Simulation summary

Si0.5Ge0.375Sn0.125/SiGe (Ge content 6.25%) heterostructure, strained to Si (001) by HSE06 with spin–orbit coupling -> conduction band lineup (Si0.9375Ge0.0625 measured from Si0.5Ge0.375Sn0.125) -0.0859 eV, valence band lineup (Si0.5Ge0.375Sn0.125 measured from Si0.9375Ge0.0625) 0.706 eV, calculated Eg(Si0.5Ge0.375Sn0.125) 0.452 eV, calculated Eg(Si0.9375Ge0.0625) 1.07 eV
tetragonal Cr5B3(112)/hexagonal Li3As(10-10) interface, coincidence cell 2 by r2SCAN+rVV10 with HSE06 band edges (remark: this method failed a lab check: a barrier's change between two metals on one substrate) -> n-type SBH 0.0703 eV, p-type SBH 1.01 eV
ZnGaTiN3 (space group Cc) by r2SCAN meta-GGA -> formation enthalpy -0.90 eV per atom
Pbca PdSe2(001) on R-3m CuCrO2(1-102) by r2SCAN+rVV10 -> ideal work of separation 0.724 J m⁻², closest atomic contact across the interface 2.64 Å, interface dipole barrier 0.176 eV
HfNCl on SnS2 by r2SCAN+rVV10 with HSE06 band edges (remark: this method failed a lab check: barrier for holes) -> valence band lineup (SnS2 measured from HfNCl) 0.0885 eV
hexagonal Mg(0001)/hexagonal LaGa2(10-11), coincidence cell 3 by r2SCAN+rVV10 -> ideal work of separation 1.42 J m⁻², closest atomic contact across the interface 2.70 Å, work function difference (Mg minus LaGa2) 0.103 eV
tetragonal Sr5Cd3Sb3F7 (space group P4/nmm, No. 129) by HSE06 hybrid DFT -> calculated minimum direct band gap 1.73 eV, calculated band gap with SOC 1.50 eV
hexagonal BN(0001) grown on orthorhombic CsO(011) by r2SCAN+rVV10 with HSE06 band edges -> valence band lineup (BN measured from CsO) -3.85 eV, conduction band lineup (BN measured from CsO) -1.56 eV
cubic MgCu2(100)/cubic CaO(100) by r2SCAN+rVV10 (remark: this method failed a lab check: work of separation) -> ideal work of separation 1.22 J m⁻²
Pnma YAlO3(001) on Fd-3m La2Zr2O7(110) by r2SCAN+rVV10 -> ideal work of separation 1.20 J m⁻², closest atomic contact across the interface 1.94 Å, interface dipole barrier 0.379 eV
HfWC2 (space group P63/mmc) by r2SCAN meta-GGA -> formation enthalpy -0.61 eV per atom
tetragonal ZrSiS(001)/trigonal MgI2(0001) by r2SCAN+rVV10 (remark: this method failed a lab check: work of separation) -> ideal work of separation 0.265 J m⁻²
cubic K2O(111) grown on cubic C(111) by r2SCAN+rVV10 with HSE06 band edges -> valence band lineup (K2O measured from C) 1.80 eV, conduction band lineup (K2O measured from C) -0.286 eV
orthorhombic ScTi14Re5OsB18 (space group Amm2, No. 38) by r2SCAN meta-GGA -> ρ 8.13 g/cm³, formation energy ΔEcp relative to the most competing phases 43 meV/atom, E_coh 6.73 eV per atom, DOS at the Fermi level 0.30 per eV per atom
monoclinic PbHfO4 (lead hafnium oxide) (space group P2/c, No. 13) by r2SCAN meta-GGA -> total magnetic moment per atom 0.00 μ_B/atom
cubic Pt(100)/hexagonal MnAs(10-10) by r2SCAN+rVV10 -> ideal work of separation 3.36 J m⁻², closest atomic contact across the interface 2.38 Å, work function difference (Pt minus MnAs) 0.903 eV